Within PET-OMat-S (machine-learned potential), a Ge-for-Bi substitution (site 2 of 2) in bismuth selenide (Bi3Se4) (space group R-3m, rhombohedral) (1 in 12) (remark: doubtful: it includes the strain energy of another functional's geometry) is found to have a substitution energy E_sub of -0.19 eV.
Within PET-OMat-S (machine-learned potential), a Li-for-Pd substitution in L12 PdCu3 (space group Pm-3m, cubic) (1 in 8) is found to have a substitution energy E_sub of 0.22 eV.
A Te-for-In substitution in chalcopyrite copper indium diselenide (1 in 8) was studied in r2SCAN meta-GGA, where its substitution energy E_sub equals 3.00 eV.
N substituting for B (site 4 of 4) in B3Si (space group Imma) (1 in 24) was studied in DFT (PBEsol), where its substitution energy E_sub equals 2.88 eV.
Within DFT (PBEsol), an Y-for-La substitution in lanthanum titanium germanide (LaTiGe3) (space group P63/mmc, hexagonal) (1 in 6) is found to have a substitution energy E_sub of 0.61 eV.
Within DFT (PBEsol), a Se-for-N substitution (site 2 of 3) in SrZnC2N4 (space group P21/m, monoclinic) (1 in 16) is found to have a substitution energy E_sub of 2.66 eV.
A Ge-for-In substitution (site 2 of 6) in In2NP (space group P3m1, trigonal) (1 in 18) was studied in r²SCAN+D3(BJ) (remark: doubtful: it includes the strain energy of another functional's geometry), where its substitution energy E_sub equals -0.12 eV.
A Sn-for-Tl substitution in Y-Pd-Tl compound YPdTl (space group P31m, trigonal) (1 in 9) was studied in HSE06 hybrid DFT, where its substitution energy E_sub equals -0.92 eV.
A vanadium-for-Ta substitution (site 1 of 3) in tantalum molybdenum carbide (Ta6MoC7) (space group C2/m, monoclinic) (1 in 18) was studied in PET-OMat-S (machine-learned potential), where its substitution energy E_sub equals 0.35 eV.
Within r2SCAN meta-GGA, a Te-for-Ge substitution (site 2 of 3) in wollastonite-type calcium metagermanate (1 in 6) is found to have a substitution energy E_sub of 2.92 eV.
Within MACE-MPA-0 (machine-learned potential), a Ni-for-Au substitution in gold thallium sulfide (AuTlS2) (space group P4/mbm, tetragonal) (1 in 8) is found to have a substitution energy E_sub of -0.40 eV.
A Si-for-Sb substitution (next to 1 Ga and 3 In) in indium gallium aluminum antimonide (In3Ga2AlSb6) (space group Pm, monoclinic) (1 in 12) was studied in HSE06 hybrid DFT, where its substitution energy E_sub equals 1.32 eV.
Within OFR2, Bi substituting for Nb in Hf2NbS3Te3 (space group P3m1) (1 in 4) (remark: doubtful: it includes the strain energy of another functional's geometry) is found to have a substitution energy E_sub of 2.07 eV.
Within r2SCAN meta-GGA, a Pt-for-Rh substitution in magnesium rhodium bismuth oxide (Mg2RhBiO6) (space group R3, rhombohedral) (1 in 4) is found to have a substitution energy E_sub of 1.05 eV.
Within PET-OMat-S (machine-learned potential), Mn substituting for Co in Fe3CoP4 (space group Pm) (1 in 4) is found to have a substitution energy E_sub of 0.00 eV.
A S-for-Se substitution (10-fold site) in Sr2Bi2O2Se3 (space group C2/m, monoclinic) (1 in 9) was studied in PBEsol+D3 (remark: doubtful: it includes the strain energy of another functional's geometry), where its substitution energy E_sub equals -0.31 eV.
Within r2SCAN meta-GGA, a Br-for-Cl substitution (1-fold site) in potassium hexachloroniobate(IV) (space group P4/mnc, tetragonal) (1 in 24) is found to have a substitution energy E_sub of 0.42 eV.
Within MS-PBEl, a Ti-for-Zr substitution in potassium lead zirconium telluride (K2PbZrTe4) (space group P2/m, monoclinic) (1 in 4) (remark: doubtful: it includes the strain energy of another functional's geometry) is found to have a substitution energy E_sub of 1.04 eV.
A Mg-for-In substitution (next to 2 As and 2 P) in In3PAsSb (space group P-4m2, tetragonal) (1 in 12) was studied in HSE06 hybrid DFT (remark: doubtful: it includes the strain energy of another functional's geometry), where its substitution energy E_sub equals 0.20 eV.
Within HSE06 hybrid DFT, Ge substituting for P in KH2CoPO5 (space group Pmn21) (1 in 4) (remark: doubtful: the run may have ended in a false, metastable or unconverged electronic or spin state) is found to have a substitution energy E_sub of 5.28 eV.
A Ru-for-Al substitution in delafossite silver aluminate (space group R-3m, rhombohedral) (1 in 7) was studied in revTPSS (remark: doubtful: it includes the strain energy of another functional's geometry), where its substitution energy E_sub equals 6.37 eV.
Cr substituting for Pt in L12 Fe3Pt (space group Pm-3m) (1 in 8) was studied in SevenNet-0 (machine-learned potential), where its substitution energy E_sub equals 0.16 eV.
A Sn-for-Bi substitution in Pt-In-Bi compound Pt5InBi (space group P4/mmm, tetragonal) (1 in 4) was studied in DFT (PBEsol), where its substitution energy E_sub equals -1.07 eV.
Within DFT (PBEsol), an In-for-Na substitution (6-fold site) in Na-Au-Sn compound Na2AuSn3 (space group P63/mmc, hexagonal) (1 in 8) is found to have a substitution energy E_sub of 0.84 eV.
Within r²SCAN+SOC, Ga substituting for In in La4InTe3 (space group I4/mmm) (1 in 4) (remark: doubtful: it includes the strain energy of another functional's geometry) is found to have a substitution energy E_sub of -0.12 eV.
Within rSCAN, a W-for-Mn substitution in Mn-Al compound MnAl12 (space group Im-3, cubic) (1 in 4) (remark: doubtful: it includes the strain energy of another functional's geometry) is found to have a substitution energy E_sub of -0.12 eV.
Within PBEsol+D3, a Zn-for-Ca substitution in LiCa3SbO6 (space group R-3c, rhombohedral) (1 in 12) (remark: doubtful: it includes the strain energy of another functional's geometry) is found to have a substitution energy E_sub of 4.55 eV.
A Ga-for-In substitution (next to 4 Au, 3 Sb and 3 Sn) in gold indium tin antimonide (Au4In3SnSb4) (space group Cm, monoclinic) (1 in 9) was studied in DFT (PBEsol), where its substitution energy E_sub equals 0.13 eV.
Within SOGGA, a Fe-for-Cr substitution in chromium tungsten nitride (CrWN2) (space group Cm, monoclinic) (1 in 8) (remark: doubtful: it includes the strain energy of another functional's geometry) is found to have a substitution energy E_sub of 0.76 eV.
An O-for-N substitution (site 2 of 2) in CdSiN2 (space group Pna21, orthorhombic) (1 in 16) was studied in r2SCAN meta-GGA, where its substitution energy E_sub equals -1.26 eV.
A vanadium-for-Ti substitution in Sc-Ti-Fe compound ScTi2Fe3 (space group P4/mmm, tetragonal) (1 in 8) was studied in r²SCAN+rVV10, where its substitution energy E_sub equals 0.14 eV.
Within PET-OMat-S (machine-learned potential), a Ti-for-Sc substitution (next to 6 S) in Sc4SeS3 (space group Pm-3m, cubic) (1 in 16) is found to have a substitution energy E_sub of 1.46 eV.